First-principles data

* InAlPSb (space group Pmm2), on the lattice of InGaPSb: PBE B_0 52 GPa
* Hf2SnSiO8 (space group Immm): MACE-MPA-0 (machine-learned potential) B_0 203 GPa
* thallium tantalum niobium oxide (Tl2TaNbO6) (space group P4/mmm): MACE-MPA-0+D3(BJ) (machine-learned potential) B_0 205 GPa
* lithium iridium oxide (Li8IrO6) (space group P6_3cm): MACE-MPA-0 (machine-learned potential) B_0 65 GPa
* cesium tantalum niobium oxide (Cs2TaNbO6) (space group P4/mmm): MACE-MPA-0 (machine-learned potential) B_0 166 GPa
* cobalt platinum nickel silicide (CoPt2NiSi4) (space group Pm): SevenNet-0 (machine-learned potential) B_0 170 GPa
* In3GaSe3S (space group P3m1): PET-OMat-S+D3(BJ) (machine-learned potential) B_0 31 GPa
* titanium vanadium oxide (TiV3O8) (space group C2/m): PBEsol B_0 242 GPa
* germanium disulfide (GeS2) (space group Pa-3): vdW-DF-cx B_0 78 GPa; vs expt.: GeS2 (amorphous): bulk modulus = 13.5 GPa
* chalcopyrite lithium indium telluride (space group I-42d): PBE+D3 B_0 32 GPa
* zirconium titanium nitride (ZrTi3N4) (space group Pm-3m): PBEsol (remark: doubtful) B_0 286 GPa
* wurtzite GaSb (space group P63mc): PET-MAD-S 1.6 (machine-learned potential) B_0 49 GPa; vs expt.: GaSb (F-43m): bulk modulus = 56.5 GPa
* Al2PAs (space group P3m1): PET-OMat-S (machine-learned potential) B_0 74 GPa
* Li3BiO4 (space group Pmn21): PET-MAD-S 1.6 (machine-learned potential) B_0 66 GPa
* intermetallic Au4Li (space group R-3m): PET-MAD-S 1.6 (machine-learned potential) B_0 103 GPa
* ZrGeN2 (space group R-3m): PET-OMat-S (machine-learned potential) B_0 138 GPa
* HfAlC2 (space group R-3m): SevenNet-0 (machine-learned potential) B_0 218 GPa
* triiron silicide (Fe3Si) (space group Pm-3n): SevenNet-l3i5 (machine-learned potential) B_0 182 GPa
* GeSi7C7Sn (space group P3m1): GFN1-xTB (tight binding) B_0 173 GPa
* cesium sodium yttrium chloride (Cs2NaYCl6) (space group Fm-3m): PBEsol B_0 21 GPa
* In2SeS (space group P-6m2): PET-OMAD-S+D3(BJ) (machine-learned potential) B_0 38 GPa
* Sb (space group Pm-3m): LDA B_0 65 GPa; vs expt.: Sb (R-3m): bulk modulus = 38.3 GPa (measurement temperature between 1 and 300 K)
* intermetallic CoPtAl2 (space group Pmc2_1): PET-OMat-S (machine-learned potential) B_0 148 GPa
* hafnium niobium chromium carbide (Hf2Nb2CrC5) (space group R3m): SevenNet-l3i5 (machine-learned potential) B_0 256 GPa